Simulation summary

Compound & Space group & Case & Functional & Remark & ΔE$_{sub}$ [eV] \\
\hline
CdBr$_2$ & - & Tl at the Cd position in a sheet, 1 out of 12 & PBEsol+D3(BJ) & - & 1.26 \\
rock-salt InP & Fm-3m & Ni substituting for In, 1 in 16 & optB86b-vdW & doubtful: it includes the strain energy of another functional's geometry & 0.07 \\
VZr$_2$S$_4$Te$_2$ & - & Cl at the Te position (next to 2 V and 1 Zr) in a sheet, 1 out of 6 & PET-OMat-S (machine-learned potential) & - & -1.76 \\
B2 VRu & Pm-3m & Sr substituting for V, 1 in 16 & DFT-r2SCAN & - & 3.57 \\